First-principles data

| Formula | Symmetry | System | Theory | Remark | Substitution energy E_sub [eV] |
|---|---|---|---|---|---|
| Mn3PdTe4 | C2/m | Li substituting for Mn (next to 2 Mn and 6 Te), 1 in 12 | PET-OMat-S (machine-learned potential) | - | -1.48 |
| monoclinic Cd3Se2Te | P2_1 | P at the Se position (P(Se)) (site 1 of 2), on 1 of 8 sublattice sites | LDA | doubtful: it includes the strain energy of another functional's geometry | 1.79 |